DFT results

Crystal  Case  Functional  Remark  Binding-energy shift ΔE_b of the O 1s photoelectron line from that of O bound to C and Si in gaseous tetraethyl orthosilicate (TEOS) [eV]  Initial-state part of the O 1s shift (relative to O bonded to C and Si in gaseous Si(OEt)4) [eV]  Final-state (screening) part of the O 1s shift (relative to O bonded to C and Si in gaseous Si(OEt)4) [eV]
fluorinated monoclinic HfO2(001), with 7.6 bridging F per nm²  O atom (in C6H15O3Si; bonded to C and Si; one of 2 alike) of reacted Si(OEt)4 (split into C6H15O3Si (on Hf and O) and C2H5O (on Hf)), coverage 0.95 per nm²  r²SCAN ΔSCF on r²SCAN+rVV10 geometries  not checked against measurements; one of several forms of this termination; the surface is metastable, as it has a lower form; other products may be lower  0.38  1.32  -0.94